Computed values

IrK2Nd2O7 (R-3c, No. 167) by DFT-r2SCAN (remark: 4f levels left out) => energy above hull 0.0 meV/atom, density 6.29 g/cm³, net moment without 4f moments 0.00 μB per formula unit, formation energy with spin-orbit coupling -2.287 eV/atom
chalcopyrite AlCuS2, absolute temperature 600 K by DFT-r2SCAN => frequency below which heat is carried (50%) 33 cm-1, frequency below which heat is carried (90%) 70 cm-1
antiperovskite Mn3NiN (Pm-3m) by DFT-PBEsol => current weighted mean free path at 300 K 1.1 nm, size of the currents spin polarisation 0.0 %
Ca2TiNbO6 (P21/m) by r2SCAN+U => formation energy -3.32 eV per atom
Ca2O4Sn (Pbam, No. 55) by DFT-r2SCAN (remark: without LO-TO splitting) => highest zone-center phonon 623 cm⁻¹
O7Pr2Zr2 pyrochlore by DFT-r2SCAN => static dielectric constant 32.4
B2Ba2NiO6 (C2/m, No. 12), absolute temperature 300 K by r2SCAN+U => lattice thermal conductivity within one 100 nm grain (a) 2.9 W/(m K), lattice thermal conductivity within one 100 nm grain (b) 2.8 W/(m K), lattice thermal conductivity within one 100 nm grain (c) 1.8 W/(m K)
IrLaO6Sr2 (R-3, No. 148), absolute temperature 300 K by DFT-r2SCAN => cubic forces at classical thermal displacements percent of harmonic 16, four phonon percent of heat carrying phonons scattering 17, tunnelling percent of conductivity 20
Cl3Fe (P312, No. 149), absolute temperature 300 K by r2SCAN+U+rVV10 => frequency below which heat is carried (50%) 45 cm-1, frequency below which heat is carried (90%) 105 cm-1
Se2Te (C2, No. 5) by HSE06 with spin–orbit coupling => undoped Seebeck coefficient (600 K) -109 μV/K, undoped Seebeck coefficient (900 K) 22 μV/K
Ba4OSb2 (I4mm, No. 107) by r2SCAN+rVV10 => vibrational free energy (50 K) 18 meV/atom, vibrational free energy (100 K) 10 meV/atom, vibrational free energy (200 K) -21 meV/atom, vibrational free energy (298 K) -64 meV/atom, vibrational free energy (600 K) -239 meV/atom, vibrational free energy (1000 K) -531 meV/atom
BaGa2Se4 (Cccm, No. 66), hole-type charge carriers by r2SCAN with spin–orbit coupling => highest power factor over relaxation time (300 K) 8.8 ×10¹⁰ W/(m K² s), highest power factor over relaxation time (600 K) 23 ×10¹⁰ W/(m K² s), highest power factor over relaxation time (900 K) 31 ×10¹⁰ W/(m K² s)